Computed values

With r2SCAN+rVV10, we obtain for Zr8Pt2CuNi (No. 139) a calculated band gap of 0.00 eV.